DFT results

According to LAK on r2SCAN geometries, a Zn atom (bonded to 5 O; to 4 O without the defect; 2.41 Å from the defect) at interstitial H (charge -1; as a hydroxyl; nearest metals Zn at 2.2 Å, Zn at 2.4 Å, In at 2.8 Å, Ga at 2.9 Å and Zn at 3.1 Å) in InGaZnO4 in the amorphous state (remark: such values missed their lab check; a learned potential made the glass; metals trap two of the electrons, and in HSE06 such forms are almost never as stable as charge +1; includes a lasting rearrangement of the glass) has a C_Q(⁶⁷Zn) of 44.0 MHz.